With DD-PBE0 on HSE06 geometries, we obtain for C on Si's site next to O on C's site in 3C-SiC (F-43m) (3C polytype, charge +1, spin 1/2, about C3v symmetry) a combined contribution of all carbon atoms to the net spin magnetisation of 0.55 electrons, a combined contribution of all oxygen atoms to the net spin magnetisation of 0.01 electrons and a combined contribution of all silicon atoms to the net spin magnetisation of 0.43 electrons.

With r²SCAN on HSE06 geometries, we obtain for substitutional lithium in diamond (carbon) (net charge -1, S = 1 spin state, roughly Cs-symmetric) a combined contribution of all carbon atoms to the net spin magnetisation of 1.82 electrons and a combined contribution of all lithium atoms to the net spin magnetisation of 0.18 electrons.

Calculations on the complex formed by a substitutional carbon impurity at the nitrogen site and a silicon-on-nitrogen antisite defect in beta-silicon nitride (q = -1, S = 1/2, 3-fold and 3-fold coordinated N sites with mean Si–N distances of 1.73 and 1.73 Å, approximate C1 symmetry) with DD-PBE0 on HSE06 geometries (remark: this charge is never the stable one) yield a combined contribution of all carbon atoms to the net spin magnetisation of 0.08 electrons, a combined contribution of all nitrogen atoms to the net spin magnetisation of 0.27 electrons and a combined contribution of all silicon atoms to the net spin magnetisation of 0.64 electrons.

Calculations on the complex formed by a substitutional carbon impurity at the oxygen site and an interstitial hydrogen atom in hafnia (Pca2_1) (charge state 0, total spin 1/2, O site with CN = 3 (avg. O–Hf 2.10 Å), point group ≈ C1) with DD-PBE0 on HSE06 geometries (remark: this charge is never the stable one; the electron may be partly the host's own) yield a combined contribution of all carbon atoms to the net spin magnetisation of 0.65 electrons, a combined contribution of all hydrogen atoms to the net spin magnetisation of 0.06 electrons, a combined contribution of all hafnium atoms to the net spin magnetisation of 0.11 electrons and a combined contribution of all oxygen atoms to the net spin magnetisation of 0.18 electrons.

Calculations on the complex formed by a substitutional carbon impurity at the silicon site and a substitutional hafnium impurity at the silicon site in α-quartz silica (q = +1, S = 1/2, approximately C1 symmetry) with HSE06 yield a combined contribution of all carbon atoms to the net spin magnetisation of 0.00 electrons, a combined contribution of all hafnium atoms to the net spin magnetisation of 0.00 electrons, a combined contribution of all oxygen atoms to the net spin magnetisation of 1.01 electrons and a combined contribution of all silicon atoms to the net spin magnetisation of -0.01 electrons.

Calculations on the complex formed by a substitutional carbon impurity at the nitrogen site and a nitrogen-on-oxygen antisite defect in sinoite (disilicon dinitride oxide) (q = +1, S = 1/2, approximately C1 symmetry) with HSE06 yield a combined contribution of all carbon atoms to the net spin magnetisation of 0.28 electrons, a combined contribution of all nitrogen atoms to the net spin magnetisation of 0.57 electrons, a combined contribution of all oxygen atoms to the net spin magnetisation of 0.01 electrons and a combined contribution of all silicon atoms to the net spin magnetisation of 0.14 electrons.

Calculations on an interstitial carbon atom in monoclinic gallium(III) oxide (q = +1, S = 1/2, approximately C1 symmetry) with DD-PBE0 on HSE06 geometries (remark: this charge is never the stable one) yield a combined contribution of all carbon atoms to the net spin magnetisation of 0.66 electrons, a combined contribution of all gallium atoms to the net spin magnetisation of 0.09 electrons and a combined contribution of all oxygen atoms to the net spin magnetisation of 0.25 electrons.

With PBEsol on HSE06 geometries, we obtain for the complex formed by a substitutional carbon impurity at the oxygen site and a substitutional silicon impurity at the zirconium site in monoclinic zirconium dioxide (P2_1/c) (charge state +3, total spin 1/2, O site with CN = 3 (avg. O–Zr 2.09 Å), point group ≈ C1) a combined contribution of all carbon atoms to the net spin magnetisation of 0.48 electrons, a combined contribution of all oxygen atoms to the net spin magnetisation of 0.33 electrons, a combined contribution of all silicon atoms to the net spin magnetisation of 0.02 electrons and a combined contribution of all zirconium atoms to the net spin magnetisation of 0.17 electrons.